First-principles data

Task: estimate the revPBE result for Fe3Al2Si3O12 garnet.
Answer: magnetic moment 0.20 μB/atom

Q: What does BEEF-vdW give for Heusler Ni2NbAl?
A: The magnetic moment is 0.00 μB/atom.

Task: estimate the BEEF-vdW result for Pd (Fm-3m).
Answer: magnetic moment 0.39 μB/atom

Task: estimate the r2SCANh result for YbVO4 (I41/amd).
Answer: magnetic moment 0.17 μB/atom